DFT results

HBr on clean IrO₂(110), coverage 0.83 per nm², reacted: split into Br (on Ir) and H (on O), 1 Br-H bond opened / r2SCAN+rVV10 (remark: the thin slab distorts) / shortest adsorbate–surface Br–Ir distance 2.44 Å / shortest adsorbate–surface H–O distance 0.98 Å / closest H···Br hydrogen-bonding contact, surface O-H as donor 2.39 Å